Simulation summary

Formula & Space group & Case & Method & Strain energy [meV/atom] & Average in-plane stress (tensile positive) [GPa] \\
\hline
GaAl2N3 & P6_3mc, hexagonal & +1% biaxial strain parallel to (0001) & r²SCAN & 2.950 & 4.610 \\